DFT results

[PBEsol] Ti2N (space group R-3m): minimum optical phonon frequency ω_min at the Γ point (imaginary modes negative) = 231.9 cm-1
[PET-OMat-S (machine-learned potential)] tetragonal BeCdZn2S4 (space group I-42m, no. 121): minimum optical phonon frequency ω_min at the Γ point (imaginary modes negative) = 79.75 cm-1
[PET-OMat-S (machine-learned potential)] Na2SrPbCl6 (space group R3): minimum optical phonon frequency ω_min at the Γ point (imaginary modes negative) = 64.35 cm-1
[HSE06] tetragonal Mg2YSi2 (space group P4/mmm, no. 123), +1.6% biaxial strain parallel to (001): minimum optical phonon frequency ω_min at the Γ point (imaginary modes negative) = 135.7 cm-1
[PBEsol] monoclinic Ba2PbSnSe3S (space group Pm, no. 6): minimum optical phonon frequency ω_min at the Γ point (imaginary modes negative) = 33.63 cm-1
[PBEsol] tetragonal Sc3Ru2Tl (space group P4/mmm, no. 123), using the Sc3Ru2Al cell parameters: minimum optical phonon frequency ω_min at the Γ point (imaginary modes negative) = 76.83 cm-1
[PBEsol] rhombohedral SrSc2HfO6 (space group R-3, no. 148): minimum optical phonon frequency ω_min at the Γ point (imaginary modes negative) = 106.8 cm-1, average ε∞ = 3.779, n_avg (long-wavelength limit, mean over directions) = 1.944, optical birefringence (extraordinary minus ordinary) = -0.288
[HSE06] tetragonal Cr5Ru3 (space group P4/mmm, no. 123): minimum optical phonon frequency ω_min at the Γ point (imaginary modes negative) = -57.52 cm-1
[PBEsol] tetragonal VMo2 (space group I4/mmm, no. 139): minimum optical phonon frequency ω_min at the Γ point (imaginary modes negative) = 205.9 cm-1
[r²SCAN] tetragonal Al5As4Sb (space group I-4, no. 82), under uniaxial strain of -0.8% in the [001] direction: minimum optical phonon frequency ω_min at the Γ point (imaginary modes negative) = 105.5 cm-1, lattice thermal conductivity at 300 K, averaged over x, y and z = 50.13 W/m·K, basal-plane (⊥ c) lattice thermal conductivity at T = 300 K = 50.64 W/m·K, c-axis component of the lattice thermal conductivity tensor at 300 K = 49.10 W/m·K, average lattice thermal conductivity of the isotopically pure crystal at 300 K = 50.81 W/m·K
[SevenNet-l3i5+D3(BJ) (machine-learned potential)] tetragonal Cs2MgH4 (space group I4/mmm, no. 139), ε = +1.6% along [100], all other strain components zero: minimum optical phonon frequency ω_min at the Γ point (imaginary modes negative) = -249.8 cm-1
[r²SCAN] hexagonal V2CSb (space group P6_3/mmc, no. 194): minimum optical phonon frequency ω_min at the Γ point (imaginary modes negative) = 67.18 cm-1
[PBE0] trigonal silver aluminium diselenide (AgAlSe2) (space group P3m1, no. 156): minimum optical phonon frequency ω_min at the Γ point (imaginary modes negative) = 39.61 cm-1
[HSE06] orthorhombic CdZn2S2Se (space group C222, no. 21), +1% biaxial strain parallel to (001): minimum optical phonon frequency ω_min at the Γ point (imaginary modes negative) = 35.20 cm-1
[HSE06+D3(BJ)] rhombohedral In2N (space group R-3m, no. 166): minimum optical phonon frequency ω_min at the Γ point (imaginary modes negative) = 41.05 cm-1
[HSE06] monoclinic Ga2S2Te (space group Cc, no. 9), under uniaxial strain of -3% in the [100] direction: minimum optical phonon frequency ω_min at the Γ point (imaginary modes negative) = 55.26 cm-1